Calculations on In7Al (space group Fm-3m) with DFT-r2SCAN yield an average QTAIM atomic volume of In of 25.5 Å^3 and an average QTAIM atomic volume of Al of 22.4 Å^3.